First-principles data

Formula	Symmetry	Functional	Result
Ta2O3F3	C2/c	r²SCAN, from the Fermi surface	mean plasma frequency 3.23 eV
Hf3ZrTa8Sb3As	Pmm2	r2SCAN	volume 19.5 Å³ per atom
Hg3Zn3Se2S4	P-4m2	r2SCAN	calculated band gap 0.67 eV
TaAlC2	I-42d	TASK	calculated excess of the least direct gap over the band gap in TASK 0.10 eV